Simulation summary

As measured, Cd0.75Hg0.25Te (alloy, F-43m) has an optical gap of 1.15 eV (film, electrodeposited as x = 0.72, annealed at 300 C with Hg loss, optical absorption). At the DD-r2SCANH with spin-orbit coupling level, HgCd3Te4 in I-42m shows a calculated band gap of 1.0 eV.